DFT-LDA run on (111) Sc2Ni6B surface in Fm-3m, 17.3 Å thick (remark: doubtful: it includes the strain energy of another functional's geometry) finished: specific surface energy = 1.96 J/m2
HSE06 hybrid DFT run on (100) CePtSi surface in I41md, 6.1 Å thick (remark: doubtful: it includes the strain energy of another functional's geometry) finished: specific surface energy = 1.60 J/m2
r2SCAN meta-GGA run on BaAu2Sn in R-3m, (10-10) surface, 8.2 Å film finished: specific surface energy = 0.60 J/m2
HSE06 hybrid DFT run on (10-10) CoNi2Ga6 surface in P-3m1, 10.4 Å thick (remark: doubtful: it includes the strain energy of another functional's geometry) finished: specific surface energy = 1.47 J/m2
SevenNet-l3i5 (machine-learned potential) run on (10-10) PtCu4Ga surface in P-3m1, 3.6 Å thick (remark: doubtful) finished: specific surface energy = 1.44 J/m2
DFT-LDA run on (100) La2ScTe2S2 surface in I4/mmm, 7.2 Å thick (remark: doubtful: it includes the strain energy of another functional's geometry) finished: specific surface energy = 0.70 J/m2
GGA-PBEsol run on Sc2Se2Te in Immm, (100) surface, 7.8 Å film finished: specific surface energy = 0.83 J/m2
mBEEF run on (100) K2MgGeS4 surface in I-42m, 11.4 Å thick (remark: doubtful: it includes the strain energy of another functional's geometry) finished: specific surface energy = 0.25 J/m2
r2SCAN meta-GGA run on (100) Ca2Al3 surface in Fdd2, 7.6 Å thick finished: specific surface energy = 0.88 J/m2
HSE06 hybrid DFT run on (001) tetragonal NaBH4 surface in P42/nmc, 11.6 Å thick finished: specific surface energy = 0.14 J/m2
r2SCAN meta-GGA run on AgCu5 in P4/mmm, (110) surface, 7.5 Å film finished: specific surface energy = 1.48 J/m2
r2SCAN+SOC run on (001) Mg2Pd2Ga3 surface in C2/m, 18.6 Å thick finished: specific surface energy = 1.31 J/m2
HSE06 hybrid DFT run on BaPt2In in P63/mmc, (11-20) surface, 11.6 Å film (remark: doubtful: it includes the strain energy of another functional's geometry) finished: specific surface energy = 0.85 J/m2
GGA-PBEsol run on (10-10) Zr6SnBi2 surface in P-62m, 20.0 Å thick finished: specific surface energy = 1.45 J/m2
GGA-PBEsol run on (100) Nb4WSi3 surface in I4/mcm, 9.9 Å thick finished: specific surface energy = 2.82 J/m2
DFT-LDA run on (101) Fe2IrAl3 surface in P4/mmm, 11.0 Å thick (remark: doubtful: it includes the strain energy of another functional's geometry) finished: specific surface energy = 3.07 J/m2
SevenNet-0 (machine-learned potential) run on (110) MgZn2Te3 surface in C2221, 17.7 Å thick finished: specific surface energy = 0.34 J/m2
r2SCAN+SOC run on LuAlSi in Cmcm, (100) surface, 7.9 Å film (remark: doubtful: it includes the strain energy of another functional's geometry) finished: specific surface energy = 1.44 J/m2
MACE-MPA-0 (machine-learned potential) run on (11-20) NiCu4Al2 surface in R3m, 6.6 Å thick finished: specific surface energy = 1.34 J/m2
HSE06 hybrid DFT run on CrB-type ScSi in Cmcm, (100) surface, 9.9 Å film (remark: doubtful: it includes the strain energy of another functional's geometry) finished: specific surface energy = 1.98 J/m2
GGA-PBEsol run on (11-20) RbNaTeBr6 surface in P312, 11.0 Å thick finished: specific surface energy = 0.23 J/m2
MS1 run on PbSnSSe in R3m, (11-20) surface, 6.3 Å film (remark: doubtful: it includes the strain energy of another functional's geometry) finished: specific surface energy = 0.38 J/m2
TM run on (010) PtGeTe surface in Pca21, 18.9 Å thick (remark: doubtful: it includes the strain energy of another functional's geometry) finished: specific surface energy = 0.80 J/m2
MS-PBEl run on (100) Ba2O surface in P4/nmm, 10.1 Å thick (remark: doubtful: it includes the strain energy of another functional's geometry) finished: specific surface energy = 0.21 J/m2
vdW-DF-C09 run on La2Pd6Al in R-3m, (0001) surface, 5.8 Å film (remark: doubtful: it includes the strain energy of another functional's geometry) finished: specific surface energy = 1.33 J/m2
r2SCAN+rVV10 run on (010) SrMgSn surface in Pnma, 7.3 Å thick (remark: doubtful: it includes the strain energy of another functional's geometry) finished: specific surface energy = 0.94 J/m2
PET-OMat-S (machine-learned potential) run on (110) V2FeGa surface in Ama2, 5.6 Å thick finished: specific surface energy = 2.12 J/m2
DFT-LDA run on (11-20) SrPdP surface in P-6m2, 6.1 Å thick (remark: doubtful: it includes the strain energy of another functional's geometry) finished: specific surface energy = 1.27 J/m2
GGA-PBEsol run on (110) TaW5 surface in C2/m, 9.0 Å thick finished: specific surface energy = 4.05 J/m2
AM05 run on (101) Ruddlesden-Popper Sr3Fe2O6 surface in I4/mmm, 3.7 Å thick (remark: not the ground state; doubtful: it includes the strain energy of another functional's geometry) finished: specific surface energy = 0.84 J/m2
SevenNet-0 (machine-learned potential) run on (11-20) Ir2Cu3Al3 surface in P3m1, 8.3 Å thick finished: specific surface energy = 1.32 J/m2
GGA-PBEsol run on (010) PdIn2 surface in Fddd, 9.8 Å thick finished: specific surface energy = 0.89 J/m2